- Rb2MnSnS4 (space group I-42m): hybrid DFT (HSE06) maximum atom-resolved spin moment 4.524 Bohr magnetons
- SrMn2Sb2 (space group P-3m1), -2% biaxial strain in the (0001) plane: HISS (remark: not the ground state; doubtful: it relaxed to a cell whose proportions differ from the given one's by over 8%) maximum atom-resolved spin moment 4.721 Bohr magnetons, elastic strain energy 7.710 meV per atom, average in-plane stress (σ_xx + σ_yy)/2 (tensile > 0) -2.150 GPa
- In6Bi3Te2Se (space group C2/m): DFT (r2SCAN) atomic volume 29.6 A^3/atom
- AlTe (space group P-3m1): MS2 calculated VBM–CBM gap 1.41 eV